r²SCAN predicts that 1/2[11̄0](111) slip in GaAs [F4̄3m] (shuffle set, 3% tensile strain normal to the slip plane, including work against the constant normal stress) (remark: not checked against measurements) has a unstable stacking fault energy (also relaxed sideways) of 1240 mJ/m² and a fraction of the slip at the energy's maximum (also relaxed sideways) of 0.5.

scalar-relativistic ωB97M-V predicts that an isolated pair of neutral Cu and Hf atoms (lowest electronic state found, classical scattering by the repulsive part of the potential, by centre-of-mass energy) (remark: not checked against measurements) has a momentum-transfer cross section (at 100 eV) of 4.11 Å², a momentum-transfer cross section (at 300 eV) of 2.68 Å², a momentum-transfer cross section (at 1000 eV) of 1.56 Å² and a momentum-transfer cross section (at 3000 eV) of 0.881 Å².